Calculated properties

With PBEsol on HSE06 geometries, we obtain for substitutional Fe on the Si site in disilicon dinitride oxide (Cmc21, orthorhombic) (q = -2, S = 2, approximate C1 symmetry) a total iron spin population of 3.42 electrons, a total nitrogen spin population of 0.33 electrons, a total oxygen spin population of 0.15 electrons and a total silicon spin population of 0.10 electrons.
With r2SCAN on HSE06 geometries, we obtain for a defect pair of substitutional Ga and the Fe interstitial in diamond cubic elemental silicon (Fd-3m, cubic) (+1 charge state, spin-2, near-Cs symmetry) a total iron spin population of 2.82 electrons, a total gallium spin population of 0.09 electrons and a total silicon spin population of 1.09 electrons.
With r2SCAN on HSE06 geometries, we obtain for a defect pair of substitutional Fe on the Ga site and a N vacancy in wurtzite gallium mononitride (P63mc, hexagonal) (0 charge state, spin-2, near-Cs symmetry) a total iron spin population of 3.59 electrons, a total gallium spin population of 0.06 electrons and a total nitrogen spin population of 0.35 electrons.
With r2SCAN on HSE06 geometries, we obtain for the Fe interstitial in monoclinic hafnium(IV) oxide (-1 charge state, S = 1/2, symmetry close to C1) a total iron spin population of 1.42 electrons, a total hafnium spin population of -0.34 electrons and a total oxygen spin population of -0.08 electrons.
With HSE06 hybrid DFT, we obtain for substitutional Fe on the Ti site in anatase (titanium(IV) oxide) (defect charge -1, total spin 5/2, point symmetry close to D2d) a total iron spin population of 4.28 electrons, a total oxygen spin population of 0.62 electrons and a total titanium spin population of 0.10 electrons.
Calculations on substitutional Fe on the Si site in β-trisilicon tetranitride (0 charge state, spin-2, near-Cs symmetry) with r2SCAN on HSE06 geometries (remark: the ground state is unsure) yield a total iron spin population of 3.27 electrons, a total nitrogen spin population of 0.61 electrons and a total silicon spin population of 0.12 electrons.